Calculated properties

- SnRh2SiS2 (P21, monoclinic), m/n superlattice, m = 2, n = 2: r2SCAN mean distance from Sn to its 4 nearest neighbours 2.569 Å, mean distance from Si to its 4 nearest neighbours 2.468 Å
- SnGeS4 (P2221, orthorhombic), m/n superlattice, m = 2, n = 2: r2SCAN mean distance from Sn to its 4 nearest neighbours 2.409 Å